First-principles data

La2Ag2O2TeSe [P4mm], at 300 K by DFT-r2SCAN => upper cut-off frequency enclosing 50% of the integrated spectral thermal conductivity κ(ω) for 100 nm grains 112 cm-1, upper cut-off frequency enclosing 90% of the integrated spectral thermal conductivity κ(ω) for 100 nm grains 366 cm-1